First-principles data

We ran TASK on Re substituting for Si in hexagonal SiO2 in #182 (with 8.33% rhenium) and found that its calculated widest band gap in the vicinity of the Fermi level is 3.481 eV. As measured, undoped SiO2 (quartz, P3121) has a band gap of 9.0 eV (approximate).
We ran HSE06 on orthorhombic SrCO3 in #40 and found that its calculated lowest direct bandgap is 6.597 eV.
When La substituting for W in monoclinic ZnWO4 in #13 (1 out of 4) is calculated with HSE06, the net magnetic moment of the simulation cell (spin only) is 3 Bohr magnetons and the highest spin moment of any atom is 0.702 Bohr magnetons.
We ran SG4 on orthorhombic Hg3SSeTe in #44 and found that its calculated electronic gap between occupied and empty levels is 0.000 eV.
We ran HSE06 on Cd6S2Se3Te in P31m and found that its calculated lowest direct bandgap is 1.713 eV and its hole effective mass (harmonic mean over directions) is 0.320 m_0.
We ran HISS on the (100) surface of TaB2 in I41/amd (6.4 Å film) (remark: doubtful: it includes the strain energy of another functional's geometry) and found that its E_surf is 2.72 J m-2.
We ran r2SCAN on tetragonal Ni4Al in #87 and found that its calculated band gap E_g is 0.00 eV.
When cubic TaGe in #198 is calculated with HSE12, the DOS within ~0.2 eV of E_F is 0.250 states/eV per atom.
When the hexagonal Au2Ga2Sn(0001) surface in #194 (12.8 Å thin film) is calculated with r2SCAN, the nearest-neighbor distance averaged over all atoms is 2.634 Å, the distance between the top and bottom atomic planes of the slab is 10.97 Å and the shortest interatomic distance is 2.574 Å.
When Si substituting for In (site 1 of 2) in triclinic CuZn3InS5 in #1 (1 out of 4) is calculated with MS1, the net magnetic moment of the simulation cell (spin only) is 0.999 Bohr magnetons and the highest spin moment of any atom is 0.218 Bohr magnetons.
We ran HSE06 on Al substituting for Sn in rhombohedral SnZrCl6 in #148 (1 out of 4) (remark: doubtful: it includes the strain energy of another functional's geometry) and found that its ΔE_sub is -0.41 eV.
We ran r2SCAN on the tetragonal Cs2UO4(100) surface in #139 (4.4 Å thin film) and found that its E_surf is 0.49 J m-2.
When Si substituting for Sb in rhombohedral PdPt2Sb2 in #166 (1 out of 14) is calculated with r2SCAN, the ΔE_sub is -0.25 eV.
When the orthorhombic WRuO4(100) surface in #65 (10.2 Å thin film) is calculated with SevenNet-l3i5 (machine-learned potential), the E_surf is 1.25 J m-2.
We ran HSE06 on the orthorhombic Cs2Pt2NiSe4(110) surface in #69 (11.3 Å thin film) and found that its calculated band gap E_g is 0.00 eV.
We ran r2SCAN on the hexagonal Hf6Sb2As(10-10) surface in #189 (19.4 Å thin film) and found that its nearest-neighbor distance averaged over all atoms is 2.793 Å, its distance between the top and bottom atomic planes of the slab is 17.60 Å and its shortest interatomic distance is 2.667 Å.
We ran HSEsol on Ga2AlNAs2 in P3m1 and found that its DOS within ~0.4 eV of E_F is 0.054 states/eV per atom.
When the (100) surface of HfAu5 in Cmmm (13.0 Å film) is calculated with HSE06, the calculated band gap E_g is 0.00 eV.
When the (110) surface of Fe5Co3PtNi in P4mm (7.7 Å film) is calculated with r2SCAN, the DOS within ~0.2 eV of E_F is 0.584 states/eV per atom, the spin polarization near the Fermi level is -44.29 % and the highest spin moment of any atom is 3.340 Bohr magnetons.
When VIn2Ga2 in Fmmm is calculated with r2SCAN, the DOS within ~0.4 eV of E_F is 0.526 states/eV per atom, the spin polarization near the Fermi level is -34.07 %, the highest spin moment of any atom is 0.868 Bohr magnetons and the ΔE_mix vs. Im-3m VGa4 and Im-3m VIn4 is 14.94 meV/atom.
When cubic Ra2CaSeO6 in #225 is calculated with r2SCAN, the lattice parameter along the a axis is 8.339 Å, the theoretical density is 7.641 g/cm³, the nearest-neighbor distance averaged over all atoms is 2.108 Å and the shortest interatomic distance is 1.832 Å.
We ran r2SCAN on a neutral O monovacancy (4-fold site) in tetragonal Sr3Sc2Cu2O5Se2 in #139 (28-site supercell) and found that its average outward relaxation of the first-neighbor shell around the defect is 0.060 Å and its maximum host-atom displacement Δr_max is 0.262 Å.
When the MoSi2-type Ti2Pd(101) surface in #139 (14.7 Å thin film) is calculated with r2SCAN, the nearest-neighbor distance averaged over all atoms is 2.683 Å, the distance between the top and bottom atomic planes of the slab is 13.50 Å and the shortest interatomic distance is 2.651 Å.
When monoclinic Nb2WSe6 in #12 is calculated with HSE06+D3(BJ) (remark: doubtful: it includes the strain energy of another functional's geometry), the enthalpy of formation is -0.75 eV per atom.